{"formula": "hydroxylated monoclinic HfO2(-111), with 2.3 terminal OH and 2.3 bridging OH per nm², then modified (OH replaced by Br: 3.1 per nm²)", "case": "recoil ejection of Br from the surface, kick along the outward normal to the Br atom, which has 2 Br-Hf bonds to the surface and lies 0.29 Å below the highest atom, 1.31 nm² cell at 0 K, one trajectory after a recoil of 6.028 eV", "xc": "r²SCAN molecular dynamics", "local magnetic moment in the atomic spheres of the Br at 14.8 fs [Bohr magnetons]": 0.00, "local magnetic moment in the atomic spheres of the Br at 28.3 fs [Bohr magnetons]": 0.00, "local magnetic moment in the atomic spheres of the Br at 44.8 fs [Bohr magnetons]": 0.00, "local magnetic moment in the atomic spheres of the Br at 62.8 fs [Bohr magnetons]": 0.00, "local magnetic moment in the atomic spheres of the Br at 83.8 fs [Bohr magnetons]": 0.00, "local magnetic moment in the atomic spheres of the Br at 106.3 fs [Bohr magnetons]": 0.00}